monoclinic Sc2GaAl3N6 (Cm, monoclinic), uniaxial [100] strain of +0.5% | PBEsol | hole mass (harmonic mean over directions) 0.547 m_e | energy relative to the unstrained cell 0.184 meV/atom | uniaxial stress, positive in tension 1.352 GPa
K2CuAs (Cmcm), at 4.5 GPa | r2SCAN+D3(BJ) (remark: doubtful) | hole mass (harmonic mean over directions) 2.727 m_e
orthorhombic LiLa4AuO8 (Cmmm, orthorhombic) | vdW-DF-cx | hole mass (harmonic mean over directions) 1.176 m_e
Ba3Bi2O6 (I4/mmm) | PBEsol | hole mass (harmonic mean over directions) 0.193 m_e
α-PbO2-type SnO2 | r2SCAN+rVV10 (remark: doubtful) | hole mass (harmonic mean over directions) 2.185 m_e
cubic Ba2ZrPbO6 (Fm-3m, cubic), -1% (001) biaxial strain | PBE+rVV10L (remark: doubtful) | hole mass (harmonic mean over directions) 1.227 m_e
hexagonal GaBN2 (P-6m2, hexagonal) | r2SCAN+rVV10 (remark: doubtful) | hole mass (harmonic mean over directions) 0.508 m_e
GaAl4Sb5 (R3m), -0.75% biaxial strain in the (0001) plane | LDA | hole mass (harmonic mean over directions) 0.149 m_e | energy relative to the unstrained cell 1.254 meV/atom | mean in-plane stress, positive in tension -0.962 GPa